DFT results

## Mo3Nb2W6 [C2/m], (110)-oriented surface, slab thickness = 8.8 Å
PET-MAD-S 1.6 (machine-learned potential) results
surface energy: 3.28 J/m2

## VS [Pnma], (110) surface, 4.1 Å film
HSE06 results
remark: doubtful: it includes the strain energy of another functional's geometry
surface energy: 1.09 J/m2